DFT results

| Formula | Method | Remark | Result |
|---|---|---|---|
| N-terminated tungsten carbide-structured TaN(0001)–Mo(110) interface | r²SCAN+rVV10 | - | work of interfacial separation per unit area 5.81 J/m2; work of adhesion (limited to the metal's work of cohesion) 5.81 J/m2; equilibrium wetting angle θ_eq 43.6 °; vertical distance across the interface 1.49 Å |
| I4/mmm Sr3Ti2O7(001)/Pnnm RuP2(101) stack | r²SCAN+rVV10 | - | interface separation energy 1.13 J/m2; shortest nearest-neighbour distance across the interface 1.64 Å; interfacial dipole -2.76 eV |
| TaN-terminated ε-TaN-structured TaN(0001)–W(110) interface | r²SCAN+rVV10 | - | work of interfacial separation per unit area 4.01 J/m2; work of adhesion (limited to the metal's work of cohesion) 4.01 J/m2; equilibrium wetting angle θ_eq 88.6 °; vertical distance across the interface 1.89 Å |
| P4/mmm FeNi(100)/I-42d CdSnAs2(110) stack | r²SCAN+rVV10 | this method failed a lab check: work of separation | interface separation energy 2.82 J/m2 |
| Cmcm Fe3Al2Si4(001)/Fm-3m Cu(100) stack, coincidence cell 4 | r²SCAN+rVV10 | - | interface separation energy 3.09 J/m2; shortest nearest-neighbour distance across the interface 2.20 Å; contact potential difference Φ(Fe3Al2Si4) − Φ(Cu) -0.0193 eV |
| Cmcm SnSe(111) on R-3m BaGeF6(01-12) | r²SCAN+rVV10 | - | interface separation energy 0.351 J/m2; shortest nearest-neighbour distance across the interface 2.44 Å; interfacial dipole -0.112 eV |
| Pnma Sb2S3(100) on I-42d CuInS2(110) | r²SCAN+rVV10 | - | interface separation energy 0.357 J/m2; shortest nearest-neighbour distance across the interface 2.89 Å; interfacial dipole -0.636 eV |
| Fm-3m TbAs(100)/P6_3/mmc Ti2AlC(0001) stack | r²SCAN+rVV10 | - | interface separation energy 2.52 J/m2; shortest nearest-neighbour distance across the interface 2.61 Å; contact potential difference Φ(TbAs) − Φ(Ti2AlC) -0.818 eV |
| Fm-3m Pt(111)/P4/mmm TaRu(101) stack | r²SCAN+rVV10 | - | interface separation energy 5.54 J/m2; shortest nearest-neighbour distance across the interface 2.59 Å; contact potential difference Φ(Pt) − Φ(TaRu) 1.11 eV |
| P2_1/m HfSe3(001)/P-4m2 Si3Ge(112) [diamond structure (110)] stack | r²SCAN+rVV10 | - | interface separation energy 1.62 J/m2; shortest nearest-neighbour distance across the interface 2.23 Å; interfacial dipole 0.114 eV |
| I4/mmm TiAl3(101) on P63mc CdS(11-20) | r²SCAN+rVV10 | this method failed a lab check: work of separation | interface separation energy 1.64 J/m2 |
| Pmc21 AlGaN2(010) [wurtzite (10-10)] on Pnma CaH2(001) | r²SCAN+rVV10 | - | interface separation energy 1.80 J/m2; shortest nearest-neighbour distance across the interface 1.63 Å; interfacial dipole 1.06 eV |